Calculations on wurtzite AlN with 8.33% Mg and 8.33% Si on the cation sublattice ((0001) layer under equibiaxial strain of +3%, one Al₄₀Mg₄Si₄N₄₈ special quasi-random cell, domain-wall-free polarity inversion through the h-BN-like layered structure) with r²SCAN+rVV10 (remark: this method missed its lab check; real films switch at far lower fields) yield an intrinsic coercive field for forward switching, from the steepest slope of the energy path of 24.3 MV/cm and an intrinsic switching field from the maximum slope of the energy path, backward of 24.4 MV/cm.